Computed values

r²SCAN+rVV10 run on lanthanum-doped wurtzite Al₀.₈₃Sc₀.₁₇N (4.17% of cation sites), stress-free, one quasi-random Al38Sc8La2N48 cell finished: volume per cation site = 22.64 Å³, c/a ratio = 1.578, mean internal parameter u = 0.3863
r²SCAN+rVV10 run on orthorhombic antipolar ZrO₂ (space group No. 61, Pbca) containing gallium on 6.25% of its cation sites and charge-balancing oxygen vacancies on 1.56% of its O sites, stress-free, one quasi-random Zr30Ga2O63 cell finished: volume per cation site = 33.44 Å³
r²SCAN+rVV10 run on polar orthorhombic Hf₀.₅Zr₀.₅O₂ (space group Pca2_1) with 3.12% of the cations replaced by Y and 3.12% by Ta, stress-free, one quasi-random Hf15Zr15YTaO64 cell, uniform polarization reversal with the polar and spacer layers swapping roles (remark: another path to the same state is lower) finished: volume per cation site (at the transition state) = 35.86 Å³, calculated band gap (at the transition state) = 4.6 eV
r²SCAN+rVV10 run on Pca2₁ ZrO₂ with 6.25% K on cation sites, compensated by vacancies on 4.69% of O sites, stress-free, one quasi-random Zr30K2O61 cell (remark: a more distorted form of the stress-free polar phase is lower) finished: volume per cation site = 34.29 Å³, mean polar displacement of the anions from their fluorite sites = 0.303 Å
r²SCAN+rVV10 run on tetragonal (P42/nmc) ZrO2 with Zn on 3.12% of the cation sites and compensating vacancies on 1.56% of the O sites, stress-free, one quasi-random Zr31ZnO63 cell finished: volume per cation site = 33.54 Å³
r²SCAN+rVV10 run on gallium-doped wurtzite Al₀.₆₇Sc₀.₃₃N (16.7% of cation sites), (0001) film at -1% biaxial strain, one quasi-random Al24Sc16Ga8N48 cell, lowest unconstrained path found for polarization reversal in 48 formula units finished: volume per cation site (at the transition state) = 23.61 Å³, c/a ratio (at the transition state) = 1.607, calculated band gap (at the transition state) = 3.6 eV
r²SCAN+rVV10 run on gallium-doped wurtzite Al₀.₇₅Sc₀.₂₅N (8.33% of cation sites), (0001) film at +1% biaxial strain, one quasi-random Al32Sc12Ga4N48 cell finished: volume per cation site = 22.83 Å³, c/a ratio = 1.528, mean internal parameter u = 0.3943, mean in-plane stress (positive if tensile) = 3.3 GPa
r²SCAN+rVV10 run on Ti-doped polar orthorhombic ZrO₂ (Pca2₁) with Ti on 6.25% of cation sites, (001) film at -2% biaxial strain, one quasi-random Zr30Ti2O64 cell finished: volume per cation site = 32.69 Å³, mean polar displacement of the anions from their fluorite sites = 0.306 Å, mean in-plane stress (positive if tensile) = -9.4 GPa